DFT results

ωB97M-V//PBE0-D3(BJ) gives the gas-phase reaction BCl2(NHiPr) → BHCl2 + HN=CMe2 (remark: not checked against measurements) a heat of reaction at 298 K (ΔH, negative if exothermic) of 213.9 kJ mol⁻¹, a Gibbs free energy of reaction at 298 K and 1 bar of 161 kJ mol⁻¹, a Gibbs free energy of reaction at 500 K and 1 bar of 124 kJ mol⁻¹ and a Gibbs free energy of reaction at 700 K and 1 bar of 88 kJ mol⁻¹.

DFT-HSE06 gives the W interstitial in InAl7N8 (Cm) (an ordered alloy) (remark: a lower state may be missing; spin-orbit coupling matters here, and is left out; less sure for a partly filled d or f shell; the host's gap may be too narrow; this method missed its lab check) a (0/+1) donor level above the valence band of 4.18 eV and a (0/+1) donor level below the conduction band of 0.37 eV.

rev-vdW-DF2 predicts that SiO adsorbed on Si-terminated hexagonal MoSi2(10-11) (remark: this method missed its lab check) has an adsorbate binding energy (negative = attractive) of -2.71 eV and an E_form (ref. H2O(g), SiH4(g), H2(g)) of -1.40 eV.

transition-state theory on r2SCAN+rVV10 gives butanethiol adsorbed on bare TiN(100) (1.16 nm² cell) (remark: not checked against measurements) an Arrhenius activation energy for molecular desorption (250 °C) of 0.97 eV, a log10 of the prefactor of molecular desorption in s⁻¹ at 250 °C of 17.6, a log10 k_des (k_des in s⁻¹) for desorption of the intact molecule at 150 °C of 6.0, a log10 k_des (k_des in s⁻¹) for desorption of the intact molecule at 250 °C of 8.3, a log10 k_des (k_des in s⁻¹) for desorption of the intact molecule at 350 °C of 9.8 and a log10 k_des (k_des in s⁻¹) for desorption of the intact molecule at 450 °C of 10.8.